According to r2SCAN, AsCsSc2Te3Th (P-3m1) has a bulk elastic modulus of 47 GPa.
According to r2SCAN, Cu2S3SeSiZn (Cm) has a bulk elastic modulus of 84 GPa.